Calculated properties

Calculations on La2Pt (I4/mcm) (on the lattice of La2Ni) with r2SCAN yield a bulk resistivity at room temperature of 94 micro-ohm cm. Calculations on GaMn2Ge (Fm-3m) with HSE06 (remark: without LO-TO splitting) yield a highest Γ-point phonon frequency of 156 cm⁻¹. With PBEsol, we obtain for TiScN2 (R-3m) (remark: without LO-TO splitting) a highest Γ-point phonon frequency of 632 cm⁻¹. With MACE-MPA-0 (machine-learned potential), we obtain for TaTiGe (I4/mmm) (remark: without LO-TO splitting) a highest Γ-point phonon frequency of 247 cm⁻¹. Calculations on PdNiO2 (R-3m) (+1% biaxial strain in the (0001) plane, other dimensions held) with HSE06 yield a N(E) within ~0.2 eV of EF of 0.462 states/eV per atom, an average Fermi velocity of 3.797 10⁵ m/s, an elastic strain energy of 2.645 meV per atom and a mean biaxial stress (tension positive) of 3.915 GPa. Calculations on Ti2MgSrN4 (P4mm) with HLE17 yield a calculated band gap of 1.1 eV. With PET-OMat-S (machine-learned potential), we obtain for Ti3ZrN2 (Imma) a lowest Γ-point phonon frequency excluding acoustic modes (imaginary reported as negative) of -146.5 cm⁻¹. With PET-OMAD-S (machine-learned potential), we obtain for CsPSSe2 (Immm) a G_Hill of 4.13 GPa, a VRH Young's modulus of 10.56 GPa, a Hill-averaged Poisson ratio of 0.279, a speed of sound (longitudinal, polycrystalline) of 1.907 km/s, a transverse wave speed cT in a polycrystalline solid of 1.056 km/s and an elastic-constant Debye temperature TD of 110.6 K. With GW (G0W0 from HSE06), we obtain for GaAl5SbAs5 (P3m1) (-4.5% biaxial strain in the (0001) plane) a calculated lowest direct bandgap of 1.439 eV. Calculations on Ag2CdSiSeTe3 (Cm) (-1.2% biaxial strain in the (100) plane) with PBEsol (remark: without LO-TO splitting) yield a highest Γ-point phonon frequency of 375 cm⁻¹. Calculations on Pt3SeS3Te2 (P3m1) (under biaxial strain of +2.4% in the (0001) plane, other dimensions fixed) with r2SCAN+D3(BJ) yield a lowest Γ-point phonon frequency excluding acoustic modes (imaginary reported as negative) of 28.11 cm⁻¹. With PBEsol, we obtain for IrSrKH6 (F-43m) a lowest Γ-point phonon frequency excluding acoustic modes (imaginary reported as negative) of 111.7 cm⁻¹, an average high-frequency dielectric constant of 3.644, a mean long-wavelength refractive index of 1.909 and an optical birefringence (extraordinary minus ordinary) of 0.000. With PET-OMAD-S (machine-learned potential), we obtain for GaB2As2Sb (I-4m2) an average volume per atom of 18 Å³ per atom. With rev-vdW-DF2, we obtain for Cu2Zr3Hf (P4mm) (remark: doubtful: it includes the strain energy of another functional's geometry) a formation enthalpy of -0.2 eV atom⁻¹. With PBEsol, we obtain for CuAgHf2 (P4mm) a lowest Γ-point phonon frequency excluding acoustic modes (imaginary reported as negative) of 116.2 cm⁻¹, a phonon resistivity ρph perpendicular to c at T = 300 K of 14.32 micro-ohm cm, a phonon-limited resistivity along the c axis at 300 K of 18.90 micro-ohm cm, an electron-phonon coupling constant λ of 0.290 and a mean free path of electrons at 300 K of 8.250 nm. Calculations on WScLu5O12 (P1) (same cell size and shape as YLu5WO12) with PBEsol yield a lowest Γ-point phonon frequency excluding acoustic modes (imaginary reported as negative) of 76.63 cm⁻¹, an average high-frequency dielectric constant of 4.847 and a mean long-wavelength refractive index of 2.202. Calculations on PdNaO6Br (P312) with LDA yield a static k value of 9. With GFN1-xTB (tight binding), we obtain for PdAg7 (Fm-3m) (remark: without LO-TO splitting) a highest Γ-point phonon frequency of 173 cm⁻¹. With PBEsol, we obtain for Hg2Cd2SSe2Te (C2) a bulk elastic modulus of 51 GPa. With r2SCAN, we obtain for Pd2Cu (I4/mmm) a bulk elastic modulus of 178 GPa. Calculations on InAl2As3 (Imm2) (-3.6% biaxial strain in the (001) plane) with PBEsol (remark: without LO-TO splitting) yield a highest Γ-point phonon frequency of 371 cm⁻¹. With PBEsol, we obtain for Hf2InN (P63/mmc) (+2% biaxial strain in the (11-20) plane) a N(E) within ~0.2 eV of EF of 0.362 states/eV per atom, an elastic strain energy of 12.60 meV per atom and a mean biaxial stress (tension positive) of 5.918 GPa. With WC, we obtain for LaKO2 (P63/mmc) (remark: doubtful) an electron effective mass m* of 0.50 m_0. With SevenNet-l3i5 (machine-learned potential), we obtain for RuHf2N3 (I4/mmm) an average volume per atom of 11 Å³ per atom.